1. Sn(SCN)F [Pnma, No. 62]: r2SCAN+rVV10 hole mass (along b) 0.88 m_e, hole mass (along a) 1.0 m_e, hole mass (along c) 2.3 m_e
2. BiCuTeO6 [P2/c, No. 13]: HSE06 hybrid DFT calculated band gap 1.86 eV
3. ScAg2Zn2 [Cm, No. 8]: r2SCAN meta-GGA interband ε2 (3 eV) 12, interband ε2 (5 eV) 7.0
4. FeNi2 [C2/m, No. 12]: r2SCAN meta-GGA electrons per atom (filled shells, Fe 3d) 6.7, band centre from the Fermi level (filled shells, Fe 3d) -3.28 eV, electrons per atom (filled shells, Ni 3d) 8.8, band centre from the Fermi level (filled shells, Ni 3d) -2.38 eV
5. Rb2CuPdF6 [I4/mmm]: r2SCAN meta-GGA electron mass (in the ab plane) 2.0 m_e, electron mass (along c) 8.4 m_e
6. Ba2Y(CO3)2F3 [Pbcn, No. 60]: HSE06 hybrid DFT calculated least direct gap 7.38 eV, calculated band gap with spin-orbit coupling 7.36 eV
7. Cs3AgHg2F9 [P-3m1]: r2SCAN meta-GGA field gradient Vzz (Ag) 0.19 ×10²¹ V/m², field gradient's asymmetry (Ag) 0.00
8. C8H8CuN4NaO2Se4 [P21/c, No. 14]: r2SCAN+rVV10 mean Bader basin volume (Na) 9.6 Å³, mean Bader basin volume (Cu) 13.3 Å³, mean Bader basin volume (C) 9.3 Å³, mean Bader basin volume (O) 22.2 Å³, mean Bader basin volume (N) 16.7 Å³, mean Bader basin volume (H) 4.3 Å³